DFT results

According to r²SCAN+U+rVV10, MnReBr$_6$ [Imm2, no. 44] has a theoretical density of 5.20 g/cm^3 and a signed distance to the hull of all other phases (positive above) of 26 meV per atom.
According to PBE, Nd$_2$Au$_2$Bi [P4/mbm, no. 127] has a theoretical density of 11.05 g/cm^3, a signed distance to the hull of all other phases (positive above) of 50 meV per atom and a DOS at E$_F$ of 0.59 per eV per atom.